When the reaction H(g) + F* → HF(g) (abstraction by a radical) at a surface Si atom on F-covered Si(111) (1.15 nm² cell) is calculated with r²SCAN+rVV10 (remark: this method missed its lab check on barriers), the E_a (relative to the adsorbed state) is 0.88 eV, the transition state energy with respect to the isolated reactants is 0.83 eV, the reverse barrier from the adsorbed products is 1.36 eV and the energetic span δE, max(E_j − E_i) with state j after state i, desorption included is 0.88 eV. We ran HSE06-D3(BJ)//r²SCAN+rVV10 with a CCSD(T) cluster correction on the etch step (*O)2Si(CH3)2 + HF(g) + H2O(g) → (*O)2SiF(CH3) + CH4(g) + H2O(g) (HF replacing CH3, with H2O as the proton's relay) on amorphous SiO2 with 4.1 × 10¹⁴ Si-CH3 groups/cm² (at the Si atom initially bonded to two O (1.64, 1.65 Å) and two C (1.84, 1.85 Å), 1.85 Å bond cleaved, 1.45 nm² surface cell) (remark: r2SCAN+rVV10 missed its lab check on barriers; may include the release of crowding strain; one patch of a glass that a learned potential made; one site of one small amorphous model) and found that its forward barrier from the adsorbed state is 2.48 eV. We ran r²SCAN+rVV10 on the etch step F(g) → F (on the site's own Ge), with none of the surface's bonds parted (the first reaction of F• near the Ge-Ge back bond of (*Ge)3GeCl) on slab of Ge(111) whose top-layer atoms are each capped with one Cl (in-plane cell area of 1.25 nm²) (remark: this method missed its lab check on barriers; a barrierless path may exist; a state is metallic, and so sensitive to the k-mesh; another bond may react more easily; semilocal DFT tends to lower or remove radicals' barriers; the etchant has already bound at the start; the saddle may be that of another motion) and found that its E_act (measured from the beginning of the reaction pathway) is 0.14 eV and its barrier height relative to the separated reactants is -2.44 eV. We ran rev-vdW-DF2//r²SCAN+rVV10 on the etch step (*N)2(*NH)SiF + H2O(g) → (*N)(*NH)SiF(OH) + *NH (H2O breaking the Si-N back bond (to *N)) on β-Si3N4(0001) with F and NH coverages of 6.0 and 6.0 nm⁻² (in-plane cell area of 1.50 nm²) (remark: r2SCAN+rVV10 missed its lab check on barriers) and found that its forward barrier from the adsorbed state is 1.68 eV, its barrier height relative to the separated reactants is 1.29 eV and its backward barrier is 0.47 eV.